Simulation summary

When 2H-AgAlO2 is calculated with DFT (r2SCAN), the formation energy is -2.23 eV atom⁻¹.
When Li2Sc2STe3 [C2] is calculated with DFT-PBEsol, the formation energy is -1.11 eV atom⁻¹.